InSbGeTe₄ (R3m) / optPBE-vdW / mean atomic volume: 32.0 Å³ per atom
Bi₄STe₂Se₃ (Cm) / PET-MAD-S 1.6+D3(BJ) (machine-learned potential) / mean atomic volume: 30.2 Å³ per atom
MgAcGeBr (C2/m) / rev-vdW-DF2 / mean atomic volume: 30.6 Å³ per atom
Ga₂In₂P₃As (Cmm2) / DFT-HSE06 / mean atomic volume: 23.5 Å³ per atom
Cd₂Zn₂TeS₃ (Cm) / PET-MAD-S 1.6+D3(BJ) (machine-learned potential) / mean atomic volume: 24.1 Å³ per atom
Be₄Sn₄P₆BiSb (P1) / DFT-r2SCAN / mean atomic volume: 22.0 Å³ per atom
Sn₃CdTe₄ (Cmmm) / DFT-PBEsol / mean atomic volume: 29.8 Å³ per atom
In₂Al₃GaP₃As₃ (P1) / DFT-r2SCAN / mean atomic volume: 23.3 Å³ per atom
HfZrNiGeSi (Cm) / DFT-r2SCAN / mean atomic volume: 16.1 Å³ per atom
BaMg₂AsBi (Cm) / GAM / mean atomic volume: 32.7 Å³ per atom
ordered ZrSe₀.₅Te₁.₅ (Pm) / r²SCAN+D3(BJ) / mean atomic volume: 29.7 Å³ per atom
RhCoCu₂Al₆ (P3m1) / DFT-r2SCAN / mean atomic volume: 14.4 Å³ per atom
SnHgSe₂ (R3m) / rVV10 / mean atomic volume: 31.7 Å³ per atom
Zr2S3OI4 (P1) / SevenNet-l3i5+D3(BJ) (machine-learned potential) / mean atomic volume: 28.7 Å³ per atom
V₇Rh (I4/mmm) / SevenNet-0 (machine-learned potential) / mean atomic volume: 13.6 Å³ per atom
Cs2SnCl4Br2 (I4/mmm) / DFT-r2SCAN / mean atomic volume: 33.6 Å³ per atom
CsRb₃Li₄Si₂O₈ (P1) / DFT-r2SCAN / mean atomic volume: 14.6 Å³ per atom
TiRhGe (P6₃/mmc) / PET-OMAD-S (machine-learned potential) / mean atomic volume: 14.3 Å³ per atom
NbV₃Au₂ (Amm2) / DFT-r2SCAN / mean atomic volume: 15.4 Å³ per atom
Mo2Ni11PdZn2 (I4/mmm) / PET-OMat-S (machine-learned potential) / mean atomic volume: 11.9 Å³ per atom
Li₂CaAg₂P₂ (R3̄m) / DFT-PBEsol / mean atomic volume: 16.8 Å³ per atom
BaSrAl2 (Cmcm) / MACE-MPA-0 (machine-learned potential) / mean atomic volume: 39.3 Å³ per atom
AgFeRh₄Al₂ (P4/mmm) / DFT-PBEsol / mean atomic volume: 13.7 Å³ per atom
MgTi₅Ni₆ (Immm) / DFT-r2SCAN / mean atomic volume: 13.6 Å³ per atom